compound & case & functional & remark & result \\
\hline
a-Si$_{3}$N$_{4}$ with 4.3 NH$_{2}$/nm² and 4.3 NH/nm² & reaction [C4H10O3Si]H* + MoO2Cl2 → [C4H10O3Si]MoO2Cl* + HCl at a full inhibitor layer of butyltrihydroxysilane (bound by Si(nBu)(OH)3 + NH2* → SiC4H11O3* + NH3; 3.4 per nm²), 1.16 nm² periodic slab, gas held at 10 Pa & transition-state theory on r²SCAN+rVV10 & not checked against measurements; an unconfirmed saddle; its edge-sharing tetrahedra may be unusually reactive; one patch of a glass that a learned potential made; the separated products may be too high; the slab has a lower form; with estimated vibrations & log10(r$_{net}$ / s⁻¹) per site at 250 °C, competing reactions neglected -1.1; log10(r$_{net}$ / s⁻¹) per site at 400 °C, competing reactions neglected -1.0; log10(r$_{net}$ / s⁻¹) per site at 550 °C, competing reactions neglected -1.0 \\
OH-terminated amorphous SiO$_{2}$ (4.1 OH nm⁻²) & reaction C8H11O2Si* + H* → C6H6 + C2H6O2Si* at a full inhibitor layer of trimethoxy(phenyl)silane (bound by SiPh(OMe)3 + H* → SiC8H11O2* + CH4O; 2.1 per nm²), supercell area of 1.45 nm² & transition-state theory on optB88-vdW//r²SCAN+rVV10 & r2SCAN+rVV10 missed its lab check on layers' densities and losses; one patch of a glass that a learned potential made; the slab has a lower form & log10(r$_{net}$ / s⁻¹) per site at 150 °C, competing reactions neglected -7.3; log10(r$_{net}$ / s⁻¹) per site at 250 °C, competing reactions neglected -3.5; log10(r$_{net}$ / s⁻¹) per site at 350 °C, competing reactions neglected -0.9; log10(r$_{net}$ / s⁻¹) per site at 450 °C, competing reactions neglected 0.9 \\